- wurtzite GaN (space group P6<sub>3</sub>mc), In–vacancy complex (In<sub>Ga</sub>–V<sub>N</sub>), charge +2, spin 1/2, about Cs symmetry, nucleus: In with 3 N at 2.10 to 2.11 Å, part of the defect and with the most spin: HSE06 hybrid DFT ¹¹⁵In nuclear quadrupole coupling constant 389 MHz, η<sub>Q</sub> 0.10, spin density integrated over the atom's Voronoi cell 0.249 electrons, local s-channel spin population (PAW-sphere projection) 0.028 electrons, p-orbital spin population in the atom's PAW sphere 0.087 electrons, integrated d spin density inside the atomic PAW sphere 0.007 electrons
- amorphous indium gallium zinc oxide with an atomic ratio of In:Ga:Zn = 5:1:6, In atom (bonded to 6 O; 2.91 Å from the defect) at interstitial H (charge -1; as a hydroxyl; nearest metals Zn at 2.6 Å, In at 2.7 Å, Ga at 2.8 Å, In at 2.9 Å and In at 2.9 Å): r2SCAN meta-GGA (remark: not checked against measurements; a learned potential made the glass; it may ionize in a larger cell; metals trap two of the electrons, and in HSE06 such forms are almost never as stable as charge +1; without the cell's charged background, about 0.2 eV higher per unit of positive charge; with the core hole its sign may differ) In 1s XPS binding energy shift (initial-state approximation) referenced to the mean of all In sites in the defect-free film 0.04 eV, change in the atom's initial-state In 1s binding energy on introducing the defect 0.11 eV
- amorphous indium gallium zinc oxide with an atomic ratio of In:Ga:Zn = 4:1:1, O atom (bonded to 1 In and 2 Zn; 3.69 Å from the defect) at an O vacancy with one H 3.2 Å away (charge -1; as H on metal; the missing O was bonded to 2 In, 1 Ga and 1 Zn; the metals nearest to the vacant site are Ga at 1.5 Å, In at 1.9 Å, In at 2.1 Å, Ga at 3.7 Å and In at 3.8 Å): HSE06 on r2SCAN geometries (remark: such values missed their lab check; a learned potential made the glass; it may ionize in a larger cell; metals trap two of the electrons, and in HSE06 such forms are almost never as stable as charge +1; includes a lasting rearrangement of the glass) ¹⁷O NMR quadrupolar coupling parameter C_Q 4.92 MHz
- cubic AsGa, Ni-for-Ga substitution, most favourable atomic arrangement for each defect charge: r2SCAN meta-GGA relaxation volume ΔV<sub>rel</sub> of the -2 charge state, Fermi energy at the valence band edge -5.6 Å^3, defect relaxation volume in charge state -2 at E<sub>F</sub> = E<sub>CBM</sub> -41.1 Å^3, strain derivative of the defect formation energy, dE_f/dε, for biaxial tension in the (001) plane, q = -2, E<sub>F</sub> at the VBM 29 meV/%, rate of change of the formation energy with uniaxial-stress tensile strain along [110], q = -2, Fermi energy at the valence band edge, lowest value over orientations 0 meV/%, maximum strain derivative of the defect formation energy over orientations, uniaxial tension along [110], charge state -2, Fermi level at the VBM 29 meV/%
- (Ca, Sn)-codoped w-GaN with Ca on 4.17% and Sn on 4.17% of cation sites, stress-free, Ga<sub>44</sub>Ca<sub>2</sub>Sn<sub>2</sub>N<sub>48</sub> SQS supercell, one configuration, monodomain: HSE06 hybrid DFT (remark: not checked against measurements) stiffness tensor element c<sub>11</sub> 339 GPa, stiffness tensor element c<sub>12</sub> 129 GPa, stiffness tensor element c<sub>13</sub> 100 GPa, stiffness tensor element c<sub>33</sub> 359 GPa, stiffness tensor element c<sub>44</sub> 92 GPa
- nickel at the Σ27 (115)[1-10] symmetric tilt grain boundary in fcc Cu, occupying Cu lattice sites, 1.0 solutes per nm²: r2SCAN + Landauer transport (remark: this method missed its lab check on pure metals' clean boundaries; may depend on the cell's size; the solute hardly binds there; the solute's site lies off the boundary plane; may not be converged; the boundary changed form in its last relaxation) increase in resistance-area product over the clean boundary 0.010 fΩ m², resistance-area product 0.132 fΩ m², average electron reflection coefficient 13.0 %, conductance per area from the Landauer formula 0.9833 ×10¹⁵ S/m²
- the gas-phase protolysis ZrH3Cl + H2 → ZrH4 + HCl: ωB97X-D3(BJ) r_Zr–H (new bond in product 1) 1.85 Å, Mayer bond order (MBO) of the newly formed Zr–H bond in the first product 0.96, Hirshfeld partial charge on the Zr atom of the first product 0.73 e, r_H–Cl (new bond in product 2) 1.28 Å, Mayer bond order of the new H-Cl bond in the second product 0.99
- CoH(PF<sub>3</sub>)<sub>3</sub>(a) → Co(PF<sub>3</sub>)<sub>3</sub>(a) + H(a) on the Co(0001) facet: RPBE//rev-vdW-DF2 (remark: this method puts whole depositions too far uphill; a bond is so stretched that an adsorbate may be little more than its pieces; a ligand is bound by another atom than usual) surface reaction energy ΔE, each adsorbate in its own cell 0.17 eV
- InAlP<sub>2</sub> (P-4m2) with 6.25% C substitution for P (1.4×10²¹ cm⁻³), long-range-ordered alloy, regularly spaced neutral dopants, constrained to the pristine r2SCAN cell, no SO coupling: LAK on r2SCAN geometries (remark: the same calculation in HSE06 missed its lab check) optical mass m<sub>opt</sub> of the pristine host in the rigid-band approximation (RBA) at equivalent hole doping 0.733 m_0, unscreened ħω_p (undoped host, rigid bands, same hole concentration) 1.60 eV
- Si_2Ge≡Ge• dangling bond with added Cl, near the SiO<sub>2</sub>/relaxed Si<sub>0.5</sub>Ge<sub>0.5</sub>(001) interface, at a depth of 0.5 Å in the Si<sub>0.5</sub>Ge<sub>0.5</sub> from interface 2: HSE06 hybrid DFT (remark: one site in one model; shallow levels aren't counted; a lower structure may be missing) stable charge state q for E<sub>F</sub> anywhere in the Si<sub>0.5</sub>Ge<sub>0.5</sub> band gap 0.00 e
- aqueous Si-N scission with HF as the etching species (SiF<sub>3</sub>-N(CH<sub>3</sub>)<sub>2</sub> cluster for SiCN), extra explicit waters: 3, etchant: 1 M, mechanism: associative: PBE0-D3(BJ)/SMD//B3LYP-D4 (remark: this method missed its lab check; the change with temperature is unreliable; rough, as its top isn't a saddle; ωB97M-V's Si-N barriers are far below those from measured etch rates) lg(k/s⁻¹) per bond from Eyring theory at 80 °C and c(etchant) = 1 mol/L 3.8
- amorphous In-Ga-Zn oxide (In:Ga:Zn = 1:3:6), Zn atom (bonded to 4 O; 3.01 Å from the defect) at interstitial H (charge -1; as a hydroxyl; nearest metals Zn at 2.4 Å, In at 2.6 Å, Ga at 2.6 Å, Ga at 2.6 Å and Zn at 2.7 Å): r2SCAN meta-GGA (remark: not checked against measurements; a learned potential made the glass; metals trap two of the electrons, and in HSE06 such forms are almost never as stable as charge +1; without the cell's charged background, about 0.2 eV higher per unit of positive charge; with the core hole its sign may differ) Zn 1s XPS binding energy shift (initial-state approximation) referenced to the mean of all Zn sites in the defect-free film -0.03 eV, change in the atom's initial-state Zn 1s binding energy on introducing the defect 0.08 eV
- aqueous [RuI2(H2O)4]⁺, octahedral, doublet: B3LYP-D4/C-PCM with no outer waters r(Ru–I) 2.753 Å, bond length R(Ru–OH₂) 2.042 Å
- cubic La<sub>2</sub>O<sub>3</sub> (space group Ia-3), As-for-La substitution, substitutional 8a site bonded to 6 O, mean bond length at the site 2.45 Å, atoms exchanged with the pure elemental phases: HSE06 hybrid DFT (remark: a hybrid suits this metal reservoir poorly; not checked against measurements) defect formation energy E^f for a mid-gap Fermi level 6.45 eV, energetically most favorable charge state, Fermi level halfway between VBM and CBM 0.00 e, formation energy E<sub>f</sub> of the defect with charge +2 for a Fermi level at the top of the valence band 2.31 eV, formation energy E<sub>f</sub> of the defect with charge 0 for a Fermi level at the top of the valence band 6.45 eV
- the gas-phase ligand exchange Pt(MeCp)(CH3)3 + Al(C2H5)3 → Pt(C2H5)(MeCp)(CH3)2 + Al(C2H5)2(CH3): ωB97X-D3(BJ) r_Pt–C (new bond in product 1) 2.05 Å, Mayer bond order (MBO) of the newly formed Pt–C bond in the first product 0.92, Hirshfeld partial charge on the Pt atom of the first product 0.49 e, r_Al–C (new bond in product 2) 1.96 Å, Mayer bond order of the new Al-C bond in the second product 1.08, Hirshfeld charge at the Al center of the second product 0.58 e
- α-cristobalite SiO<sub>2</sub>(101) with a single-silanol density of 4.9 nm⁻², band of the antisymmetric Mo-Cl stretch of Cl bonded to Mo (one mode per cell) at the reacting site after the step O-MoCl4* + N2H4 → O-MoCl3(NHNH2)* + HCl (earlier: MoCl5 binds at O-H and loses Cl as HCl), 1.6 nm² supercell: rev-vdW-DF2 (remark: not checked against measurements; the product may have lower forms) IR intensity per cell with the field normal to the surface 0.7 km/mol
- the reaction RuCl2(CO)3* → RuCl(CO)3* + Cl* on Ru(0001) precovered with 3.9 Cl per nm², 1.02 nm² cell: optB88-vdW//rev-vdW-DF2 (remark: the same calculation in rev-vdW-DF2 missed its lab check on clean surfaces' barriers; any barrier to entering the layer is left out) apparent activation energy relative to the gas-phase reactant -3.82 eV
- Ge-I, In–vacancy complex (In<sub>Ge</sub>–V<sub>Ge</sub>), at the measured lattice, charge -2, spin 1/2, about C2h symmetry, nucleus: Ge with 3 Ge at 2.45 to 2.50 Å and 1 In at 2.86 Å, with the most spin, mean of 4 alike: HSE06 hybrid DFT (remark: probably depends on the cell's size; sensitive to the k-mesh; the isotropic part lacks core polarization) ⁷³Ge principal hyperfine coupling constant of smallest magnitude -51.7 MHz, intermediate-magnitude principal value of the ⁷³Ge hyperfine tensor -52.1 MHz, ⁷³Ge principal hyperfine coupling constant (largest in magnitude) -68.0 MHz
- Mo (space group Im-3m), randomly placed Ru atoms on Mo sites, 12.0 per 100 lattice sites: DFT (PBEsol) typical Ru–Ru nearest-neighbor distance 2.85 Å, typical separation of Ru from its nearest Mo neighbour 2.65 Å, typical Mo–Mo nearest-neighbor distance 2.65 Å
- 8-formula-unit perovskite SrZrO<sub>3</sub> cell containing 1 La and 1 Na in place of Sr atoms, 0 K clamped monodomain response, lowest-energy atomic arrangement found, zero-stress geometry in Pm, axes a<sub>pc</sub> ≤ b<sub>pc</sub> ≤ c<sub>pc</sub>: r2SCAN+rVV10 with PBEsol's Born charges and ε∞ (remark: not checked against measurements; the cell is polar, so this may be a frozen ferroelectric's response; its force constants are noisier than usual) polarization change ΔP along a under 1 MV/cm applied in the dielectrically softer sense 2.95 μC/cm2, energy storage density (ESD) at 1 MV/cm in the softer of the ±a directions 1.45 J/cm³
- gaseous SbOBr3, name: tribromooxoantimony: binary-encounter-Bethe (BEB) theory on G0W0 levels//ωB97X-D3(BJ) (remark: this method missed its lab check) maximum total electron ionization cross section σ<sub>max</sub> 17.5 Å²
- β-Ga<sub>2</sub>O<sub>3</sub>, Ti–vacancy complex (Ti<sub>Ga</sub>–V<sub>Ga</sub>), most favourable atomic arrangement for each defect charge: HSE06 hybrid DFT (remark: the supercell may bias an open shell's anisotropy; its two charges lie on unlike sites or axes; not checked against measurements) CTL (0/-2) referenced to the valence band edge, cell volume changed hydrostatically by -1.5% 1.741 eV, CTL (0/-2) referenced to the valence band edge, cell volume changed hydrostatically by +1.5% 1.639 eV, thermodynamic transition level ε(0/-2) relative to the valence band maximum under -2% biaxial strain in the (001) plane 1.767 eV, thermodynamic transition level ε(0/-2) relative to the valence band maximum under +2% biaxial strain in the (001) plane 1.445 eV, (0/-2) charge transition level above the VBM at -1% strain under uniaxial stress along [100] 1.735 eV, (0/-2) charge transition level above the VBM at +1% strain under uniaxial stress along [100] 1.636 eV
- bare θ-TaN(0001), ending in Ta, surface Ta atom (bonded to 3 N, and to C of the adsorbate; level with the adsorbate-free surface's top heavy atom) beside reacted HCOOH (split into CH2O (on Ta) and O (on Ta)), θ = 1.12 nm⁻²: PBEsol ΔSCF on r2SCAN+rVV10 geometries (remark: its lab check passed, but had no case like this; the surface is metastable, as it has a lower form; its calibration, in a metal, may not carry over; other products may be lower) Ta 4f7/2 binding energy (referenced to the Fermi level, calibrated to one measured line) 22.41 eV
- extra H atom at an interstitial site near the amorphous La<sub>2</sub>O<sub>3</sub>/amorphous SiO<sub>2</sub> interface, z = 2.8 Å into a-La<sub>2</sub>O<sub>3</sub> (z = 0 at interface 1), bonding neighbors: q = +1, 1 La + 1 O, and q = -1, 4 La: r2SCAN meta-GGA (remark: one site in one model; the H stays a proton, with its electrons on the stack's own atoms; not converged with the cell's size; its depth differs with its charge; the same calculation in HSE06 missed its lab check) effective correlation energy U_eff at charge state 0 -1.82 eV